a mean-field microkinetic model on r2SCAN+rVV10//rev-vdW-DF2 (worse than guessing on published processes) predicts that ruthenium thermal ALD on the Ru(0001) surface by alternating Ru(DMBD)(CO)3 and HCOOH pulses (doses: 10 Pa for 2 s then 100 Pa for 10 s, with 5 s purges, dmbd: 2,3-dimethylbutadiene) (remark: this model missed its lab check; the model has no sink for the precursor's carbon, so any that stays limits growth; self-limited growth) has a net number of Ru atoms deposited per unit area per cycle at 400 °C of 2.9 atoms/nm².